| Compound | Space group | Case | Theory | Result |
|---|---|---|---|---|
| orthorhombic HfMoSi | Pnma | (110) face | r2SCAN+rVV10 | work function 4.0 eV |
| tetragonal NaInTe<sub>2</sub> | I4/mcm | (110) face | r2SCAN meta-GGA | ionization potential 4.3 eV |
| trigonal TiTa<sub>6</sub>Nb<sub>2</sub> | P-3m1 | - | r2SCAN meta-GGA | cell volume per atom 18 Å^3/atom |
| Sm3AlO6 | Cmc21 | - | r2SCAN meta-GGA | optical permittivity ε<sub>opt</sub> 3.82; min ω<sub>opt</sub>(Γ) 74 1/cm; highest phonon frequency at Γ with the non-analytical term correction 779 1/cm; mean infrared-active phonon frequency 227 1/cm |
| β-Sr<sub>2</sub>GeN<sub>2</sub> | - | - | r2SCAN+rVV10 | magnetic moment per atom 0.0 μB/atom |
| Cd3Ru2O9 | P-1 | - | an independent-particle absorption spectrum (r2SCAN, shifted to HSE06's gap) | computed energy of the absorption threshold above the fundamental gap 0.02 eV; birefringence at 589 nm 1.524; 589 nm refractive index 2.23 |
| Ag2CuAsS4 | Pmn21 | - | HISS | band gap calculated with HISS 1.70 eV; computed smallest vertical gap relative to the band gap E<sub>g</sub>, both from HISS 0.00 eV |
| cubic PtSbTe | P2<sub>1</sub>3 | - | r2SCAN, from the optical spectrum | intraband plasma energy ħω_p 3.97 eV |